Simulation summary

Crystal & Symmetry & System & Method & Donor transition level below the conduction band minimum [eV] & Acceptor transition level relative to the valence band maximum [eV] & Deepest defect level measured from the nearest band edge [eV] \\
\hline
GaAl3O6 & Cm & interstitial Au & r2SCAN, against HSE06's band edges & 1.30 & 4.40 & 1.30 \\